Calculated properties

At the r2SCAN+U+rVV10 level, C2H18MnN2O12S2 in P-1, No. 2 shows a mean Bader charge (N) of -1.17 e, a mean Bader charge (H) of 0.47 e, a mean Bader charge (Mn) of 1.64 e, a mean Bader charge (C) of 0.31 e, a mean Bader charge (S) of 4.07 e and a mean Bader charge (O) of -1.38 e.
According to DFT (r2SCAN), U4C2N in R-3m, No. 166 has a mean Bader charge (U) of 1.33 e, a mean Bader charge (C) of -1.79 e and a mean Bader charge (N) of -1.74 e.